Computed values

We ran LAK on HfBaSb₂O₈ (space group No. 12) (remark: doubtful: it includes the strain energy of another functional's geometry) and found that its formation energy per atom is -2.4 eV per atom.

We ran GGA-PBEsol on ZnAg₂Sm (space group No. 15) and found that its formation energy per atom is -0.2 eV per atom.

When MoPdNi2Ge2 (space group P4mm) is calculated with MACE-MPA-0 (machine-learned potential), the bulk modulus B0 is 166 GPa.

When ZrAs2O6F2 (space group P-3m1) (+2.4% uniaxial strain along [0001], other dimensions held) is calculated with r2SCAN+D3(BJ) (remark: doubtful: it relaxed to a cell whose proportions differ from the given one's by over 8%), the elastic strain energy is -0.248 meV per atom and the uniaxial tensile stress (negative in compression) is 0.260 GPa.